DFT (r2SCAN) gives a substitutional molybdenum atom (MoFe) in bcc iron (Im-3m) (1/32 substitution) (remark: doubtful) a lattice constant a of 2.865 Å, a mean distance from the doped site to its 8 nearest neighbours of 2.515 Å and a change in volume per atom of 0.135 %.
DFT-PBEsol predicts that the (110) face of CoNiSi₂ (Pmm2) (slab thickness = 6.5 Å) has a mean distance to the nearest neighbour of 2.292 Å, a distance between the film's outermost nuclei of 4.402 Å and a shortest distance between two atoms of 2.211 Å.
vdW-DF-C09 predicts that the (100) face of nickel monosilicide (Pmmn) (slab thickness = 10.4 Å) (remark: doubtful: it includes the strain energy of another functional's geometry) has a surface energy of 2.10 J/m2.
MACE-MPA-0 (machine-learned potential) gives the (010) face of TaW₂CN₂ (Amm2) (slab thickness = 17.6 Å) a surface energy of 2.24 J/m2.
DFT (r2SCAN) predicts that Ga2NP (R3m) has a lattice constant a of 3.524 Å, a lattice constant c of 17.47 Å, a density of 4.890 g/cm³, a mean distance to the nearest neighbour of 2.069 Å and a shortest distance between two atoms of 1.958 Å.
HSE06@PBE predicts that a (110) film of gallium antimonide (ca. 9 Å thick) has a calculated band gap of 0.95 eV.
SCAN gives ScAlSb₂ (R3m) a hole mass (harmonic mean over directions) of 0.367 m_e.
PET-OMAD-S (machine-learned potential) predicts that gallium on the germanium site (GaGe) in MoAlGe (P3₂12) (1/9 substitution) has a substitution energy of 0.43 eV.
When HfTiO4 (orthorhombic, Pbcn) is measured, the optical gap is 3.42 eV (film, as deposited, indirect allowed transition, XPS Hf:Ti 0.48:0.52, optical absorption). DFT (LDA) predicts that a neutral Ti vacancy in HfTiO4 (P21) (24-atom cell) has a calculated widest gap near the Fermi level of 2.430 eV and a calculated gap between filled and empty levels of 0.000 eV.
MACE-MPA-0 (machine-learned potential) predicts that Ti3W (Fm-3m) (remark: doubtful: the cell and its end members may not have kept one structure) has an energy of mixing from W and Ti in the Im-3m structure of -23.21 meV/atom.
DFT-PBE gives the (010) face of Ta₂WMoSi₈ (Cmm2) (slab thickness = 4.0 Å) a work function of 4.45 eV.
DFT (r2SCAN) predicts that TiPtSi₂ (Pmn2₁) has a density of states within about 0.2 eV of the Fermi level of 0.378 states/eV per atom.
PBE0@PBE gives the (010) surface of Ga2AlAs3 (Imm2) (12.1 Å film) an electron affinity of 3.64 eV.
DFT-PBEsol predicts that the (10-10) face of CuZn (R-3m) (slab thickness = 4.5 Å) has a surface energy of 1.32 J/m2.
LAK gives BaPbTi₂O₆ (I4mm) (remark: doubtful: it includes the strain energy of another functional's geometry) a formation energy of -3.05 eV/atom.
DFT-PBE gives the (110) face of aluminum nitride (F-43m) (slab thickness = 18.6 Å) (remark: doubtful: it includes the strain energy of another functional's geometry) a surface energy of 2.30 J/m2.
DFT (r2SCAN) predicts that a neutral aluminum vacancy defect (VAl) (next to 1 As and 3 Bi) in GaAl₃As₃Bi (R3m) (32-atom host supercell, chemical potentials taken from the elemental phases) has a formation energy of 1.12 eV.
DFT (r2SCAN) gives Mg₃ZnSeS₃ (Cm) a density of 2.871 g/cm³, a mean distance to the nearest neighbour of 2.407 Å, a lattice constant a of 14.68 Å, a lattice constant b of 4.022 Å, a lattice constant c of 6.954 Å and a β of the conventional cell of 118.0 °.
Experimentally, the (110) surface of GaAs (F-43m) has a surface energy of 0.73 J/m² (single crystal, (110) face, indentation bend fracture). DFT-PBE predicts that the (110) face of zincblende gallium arsenide (slab thickness = 10.0 Å) (remark: doubtful: it includes the strain energy of another functional's geometry) has a surface energy of 0.57 J/m2.
DFT-PBEsol predicts that a (001) film of palladium diarsenide (~9 Å thick, outermost As replaced by P) has a calculated band gap of 0.00 eV.
PET-MAD-S 1.6 (machine-learned potential) predicts that WC-type zirconium monosulfide (P-6m2) has a shear modulus (Hill average) of 101.8 GPa, a Young's modulus (Hill average) of 241.5 GPa, an elastic constant C11 of 216.3 GPa, an elastic constant C12 of 56.15 GPa, an elastic constant C13 of 77.32 GPa and an elastic constant C33 of 327.7 GPa.
HSEsol predicts that the (100) face of zirconia (P4₂/nmc) (slab thickness = 3.6 Å) has an ionization energy of 7.20 eV.
rVV10 predicts that a sheet of SnCuO2 (P4mm) (4 layers) (remark: doubtful: the k-mesh, or the interpolation on it, may be too coarse) has a work function of 4.96 eV.
MACE-MPA-0+D3(BJ) (machine-learned potential) predicts that Sn₄Se₅S₃ (Cm) has a shear modulus (Hill average) of 19.86 GPa, a Young's modulus (Hill average) of 49.02 GPa and a Poisson's ratio (Hill average) of 0.234.